Computed values

At the DFT (r2SCAN) level, a B4Ir5Sr2(001) slab in Fmmm, No. 69 (terminated by half a plane of Ir over Sr) shows a work function of 3.41 eV.